## Al2PtNiCo3Ti3 (space group Cm), ε_[010] = -1.2%, uniaxial
DFT (PBEsol) results
atomic volume: 12.8 Å³/atom

## ZrPt2Si2 (space group I4/mmm)
SevenNet-l3i5 (machine-learned potential) results
atomic volume: 16.3 Å³/atom

## Al2Cu12MgLi (space group Imm2), (010) biaxial strain, ε = +0.8%
r2SCAN meta-GGA results
atomic volume: 12.3 Å³/atom

## La2AgAuO4 (space group P-1)
DFT (PBEsol) results
atomic volume: 17.8 Å³/atom

## Li2MgGe (space group F-43m)
r2SCAN meta-GGA results
atomic volume: 16.3 Å³/atom

## Nb2PdSe6 (space group C2/m), (100) biaxial strain, ε = -0.75%
r²SCAN+D3(BJ) results
atomic volume: 21.6 Å³/atom

## Si5Ge3C2 (space group Cm), at 6 GPa
GFN1-xTB (tight binding) results
atomic volume: 16.9 Å³/atom

## Zn2Ni2NbTi (space group P-3m1), (0001) biaxial strain, ε = -0.75%
DFT (PBEsol) results
atomic volume: 13.0 Å³/atom

## PdSrBr6 (space group R-3)
PET-OMAD-S (machine-learned potential) results
atomic volume: 29.3 Å³/atom

## AuPd3 (space group Cmmm)
TM results
atomic volume: 15.3 Å³/atom

## Mg5SSeTe3 (space group R3m)
DFT (PBEsol) results
atomic volume: 29.5 Å³/atom

## ScB2C (space group Pmma)
DFT (PBEsol) results
atomic volume: 9.5 Å³/atom